According to DFT (PBEsol), Ge diffusion along the Σ7(321)[-111] STGB in fcc Au (remark: the same calculation in r2SCAN missed its lab check) has a Ge–V pair migration energy along [-111] (Au sites) of 0.58 eV and a Ge–V pair migration energy along [1-45] (Au sites) of 0.58 eV.